Calculated properties

At the r²SCAN level, Se substituting for Sb (site 1 of 3) in Ga7As4Sb3 in P1 (1 in 6) (remark: doubtful) shows a substitution energy of -0.08 eV.
At the PBEsol level, Cu substituting for Mn in a sheet of HMnCl3 (1 in 6) (remark: not the ground state) shows a substitution energy of 1.56 eV.
According to r²SCAN+SOC, W(Sc) (9-fold site) in monoclinic Sc6Ru5Sn in C2/m, no. 12 (on 1 of 12 sublattice sites) (remark: doubtful: it includes the strain energy of another functional's geometry) has a substitution energy of 1.39 eV.
According to MS-PBEl, Sr substituting for Bi in rhombohedral BiFeO3 in R3c (1 in 8) (remark: doubtful: it includes the strain energy of another functional's geometry) has a substitution energy of -3.68 eV.